When LuCuO₃ (P2₁2₁2₁) is calculated with r²SCAN+U, the magnetic moment per atom is 0.00 μ_B/atom.